Calculations on Ba2Eu2Sb2O (space group I4/mmm) with r2SCAN+U, with Eu²⁺ and U = 5 eV yield a lowest-lying empty 4f level position calculated with r2SCAN + Hubbard U of 9.2 eV and a position of the highest occupied 4f level (r2SCAN+U) of -1.0 eV.